Relaxed structures from a DFT study of the aqueous cleavage of the Zr-O bond of Zr(OH)3-OSi(OH)3 (a cluster model of a silicate of Zr) by H3PO4; 3 further explicit waters

They can include metastable forms and fragments. Learned potentials proposed many of the starting structures.

The products' complex (15 H, 14 O, 1 P, 1 Si and 1 Zr atoms, singlet), relaxed in B3LYP-D4 in a continuum of water:
32
pbc="F F F"
O -2.706 -1.191 -1.104
Si -2.205 -2.044 0.185
O -3.578 -2.815 0.658
O -1.083 -3.184 -0.104
O -1.668 -0.98 1.321
Zr 0.215 1.541 -1.126
O 1.709 1.944 0.587
O 1.354 2.255 -2.534
O -1.098 1.477 0.699
O 3.349 -1.162 -0.972
P 1.964 -1.23 -0.144
O 2.28 -0.553 1.177
O 1.48 -2.652 -0.079
O 0.95 -0.35 -0.947
O 0.365 -1.303 2.961
O -0.298 3.727 -0.76
O -1.459 0.982 -2.095
H -2.206 -0.403 -1.449
H -3.493 -3.528 1.308
H -0.106 -2.953 -0.102
H 2.03 1.06 0.949
H 1.756 3.033 -2.94
H -0.698 4.037 0.069
H 0.559 -2.212 3.235
H 0.309 4.425 -1.059
H 3.314 -1.612 -1.832
H 2.5 2.457 0.357
H 1.121 -1.042 2.373
H -0.923 -1.212 1.953
H -1.372 0.545 0.972
H -1.565 1.015 -3.057
H -0.799 1.931 1.503

The products' complex (15 H, 14 O, 1 P, 1 Si and 1 Zr atoms, singlet), relaxed in B3LYP-D4 in a continuum of water:
32
pbc="F F F"
O -0.579 -4.859 -0.109
Si -0.583 -3.233 -0.28
O 0.194 -2.97 -1.673
O 0.098 -2.454 0.987
O -2.14 -2.664 -0.277
Zr 1.318 0.743 -0.715
O 3.035 1.414 -1.451
O 0.758 -0.481 -2.249
O 1.986 -0.778 0.452
O -2.878 -0.211 0.516
P -1.67 0.511 1.252
O -2.18 1.735 1.93
O -1.131 -0.515 2.337
O -0.566 0.732 0.222
O 1.615 2.413 0.788
O -0.4 3.753 1.804
O 0.285 2.446 -1.941
H -1.049 -5.253 0.641
H 0.405 -2.019 -1.933
H -0.688 -1.316 1.931
H 0.857 2.939 1.194
H 0.347 -0.17 -3.067
H -1.1 3.055 1.903
H 2.905 -1.079 0.491
H -0.218 4.066 2.703
H -2.652 -1.118 0.168
H 3.618 2.176 -1.347
H 2.351 3.029 0.651
H -2.782 -3.071 -0.879
H 0.616 2.638 -2.834
H -0.683 2.415 -2.013
H 0.91 -1.873 0.8
